First-principles data

* NbGeP in P4/nmm: vdW-DF-cx density of states within about 0.2 eV of the Fermi energy 0.286 states/eV per atom
* Al1 C2 V1 in P3m1, no. 156: PET-OMat-S (machine-learned potential) (remark: without LO-TO splitting) highest optical phonon frequency at Γ 694 cm-1
* Ca2 Ga1 I1 O6 in R3, no. 146: r²SCAN calculated direct gap E_g,dir 3.674 eV
* ordered In0.75Ga0.25Te0.25Se0.25S0.5 in Cm, no. 8: HSE06+D3(BJ) ΔH_f -0.59 eV/atom